First-principles data

At the r2SCAN level, VBr3 (vanadium tribromide) in C2/m (no spin) (remark: doubtful: it includes the strain energy of another functional's geometry) shows an energy relative to the ferromagnetically initialized configuration of 1043 meV per V atom.
According to PBEsol, AlNb2O8V in Cm (no spin) has an energy relative to the ferromagnetically initialized configuration of 406.2 meV per V atom.
According to rev-vdW-DF2, Sr2VNbO6 in C2/m (no spin) (remark: doubtful: it includes the strain energy of another functional's geometry) has an energy relative to the ferromagnetically initialized configuration of 27.03 meV per V atom.
According to r2SCAN, Au2BaSe4V in I222 (spins alternating (001) planes) (remark: doubtful: it includes the strain energy of another functional's geometry) has an energy relative to the ferromagnetically initialized configuration of 1.02 meV per V atom.
According to mBEEF, ZrV2Se4Te2 in P3m1 (no spin) (remark: doubtful: it includes the strain energy of another functional's geometry) has an energy relative to the ferromagnetically initialized configuration of 383.2 meV per V atom.
According to BEEF-vdW, F6In2V in C2/m (spins alternating (110) planes) (remark: doubtful: it includes the strain energy of another functional's geometry) has an energy relative to the ferromagnetically initialized configuration of -11.98 meV per V atom.
According to PBEsol, La5O12V2 in C2/m (no spin) has an energy relative to the ferromagnetically initialized configuration of 65.14 meV per V atom.